DFT results

transition-state theory on r2SCAN+rVV10 gives the reaction SiHCl3(g) → SiCl3* + H* (dissociative adsorption) at the two atoms of one dimer (bare Si and bare Si) on clean Si(001)-2×1 (2.36 nm² cell) (remark: this method missed its lab check on barriers) a log10 of the gas-surface reaction rate in s⁻¹ per free site at a reactant gas pressure of 1 Torr and 400 °C of 1.3, a log10 of the gas-surface reaction rate in s⁻¹ per free site at a reactant gas pressure of 1 Torr and 600 °C of 1.4, a log10 of the gas-surface reaction rate in s⁻¹ per free site at a reactant gas pressure of 1 Torr and 800 °C of 1.5, a log10 of the gas-surface reaction rate in s⁻¹ per free site at a reactant gas pressure of 1 Torr and 1000 °C of 1.5, a log10 of the rate coefficient in s⁻¹ for crossing the barrier out of the adsorbed state at 400 °C of 9.7 and a log10 of the rate coefficient in s⁻¹ for crossing the barrier out of the adsorbed state at 600 °C of 10.3.